First-principles data

Within r2SCAN+SOC, TaNbCo4Al6 (space group I4/mmm, #139) ((100) in-plane biaxial strain of +1%) is found to have a volume of 13.2 Å³/atom.